First-principles data

[WC] Hf2NiAl3 [#166], neutral hafnium vacancy (VHf), 24-atom cell: DOS within ~0.4 eV of EF = 0.711 states/eV per atom
[LDA] SrNi2Sb2 [#129]: DOS within ~0.4 eV of EF = 0.594 states/eV per atom
[revTPSS] Ba3ZrRu2O9 [#194], substitutional lead on the ruthenium site (PbRu), 1 in 4: DOS within ~0.4 eV of EF = 0.439 states/eV per atom
[r²SCAN] Sc5SiS4 [#87]: DOS within ~0.4 eV of EF = 0.415 states/eV per atom, GH = 63.50 GPa, Young's modulus (Voigt–Reuss–Hill average) = 156.6 GPa, second-order elastic constant C11 = 204.4 GPa, second-order elastic constant C12 = 51.15 GPa, second-order elastic constant C13 = 34.02 GPa
[r²SCAN] SrRu2IrGa4 [#166]: DOS within ~0.4 eV of EF = 0.477 states/eV per atom
[GGA-PBEsol] CoNiCu2 [#156]: DOS within ~0.4 eV of EF = 0.769 states/eV per atom, spin polarisation in the vicinity of the Fermi level = -33.33 %, highest spin magnetic moment among all atomic sites = 1.675 μ_B
[r²SCAN] MnAgIn2Se2S2 [#42]: DOS within ~0.4 eV of EF = 0.287 states/eV per atom, spin polarisation in the vicinity of the Fermi level = -39.91 %, highest spin magnetic moment among all atomic sites = 4.174 μ_B
[HSE] La2Ir3AgSb4 [#21], substitutional gallium on the antimony site (GaSb) (site 3 of 3), 1 in 12: DOS within ~0.4 eV of EF = 0.374 states/eV per atom
[r²SCAN] ordered CdS0.2Te0.4Se0.4 [#8]: DOS within ~0.4 eV of EF = 0.179 states/eV per atom
[r2SCAN+rVV10] Ti3InS6 [#164]: DOS within ~0.4 eV of EF = 0.372 states/eV per atom
[HSE] MnAgAl2 [P4/mmm]: DOS within ~0.4 eV of EF = 0.256 states/eV per atom, spin polarisation in the vicinity of the Fermi level = -9.01 %, highest spin magnetic moment among all atomic sites = 3.599 μ_B
[r2SCAN+rVV10] NbSnPt2S8 [C2/m], neutral Sn-on-Pt antisite, 24-atom cell (remark: doubtful: the cells may differ in a second way, such as a distortion that only some of them made, so their differences needn't come from the stated change): DOS within ~0.4 eV of EF = 0.191 states/eV per atom
[GGA-PBEsol] RbPdCuF5 [#74]: DOS within ~0.4 eV of EF = 0.388 states/eV per atom, spin polarisation in the vicinity of the Fermi level = -57.60 %, highest spin magnetic moment among all atomic sites = 0.580 μ_B
[GGA-PBEsol] V5Pd [C2/m], Ag substituting for Pd, 1 in 4: DOS within ~0.4 eV of EF = 1.036 states/eV per atom
[LDA] 2H-TaSe2 [P63/mmc], Mg substituting for Ta, 1 in 8 (remark: doubtful: the cells may differ in a second way, such as a distortion that only some of them made, so their differences needn't come from the stated change): DOS within ~0.4 eV of EF = 0.593 states/eV per atom
[vdW-DF3-opt1] La2AsSe [#123]: DOS within ~0.4 eV of EF = 0.371 states/eV per atom